First-principles data

Compound	Space group	Case	Method	Remark	Result	experimental value
wurtzite CdS	P63mc	-	GGA-PBEsol	doubtful	lattice thermal conductivity perpendicular to the c axis at 300 K 14.34 W/mK; Tr(κ_L)/3 at 300 K with zero isotopic mass variance 15.32 W/mK	thermal conductivity 14 W/(m K) (greenockite, in the basal plane)
Li2O	Fm-3m	-2% biaxial strain in the (001) plane	GGA-PBEsol	doubtful	lattice thermal conductivity perpendicular to the c axis at 300 K 24.90 W/mK	-
MgZn2O3	I4/mmm	-0.75% uniaxial strain along [001]	GGA-PBEsol	doubtful	lattice thermal conductivity perpendicular to the c axis at 300 K 12.79 W/mK	-
β-cristobalite SiO2	I-42d	-	GGA-PBEsol	doubtful	lattice thermal conductivity perpendicular to the c axis at 300 K 10.51 W/mK; Tr(κ_L)/3 at 300 K with zero isotopic mass variance 10.16 W/mK	SiO2 (low quartz, P3121): thermal conductivity 6.2 W/(m K) (single crystal, in the basal plane, 298 K)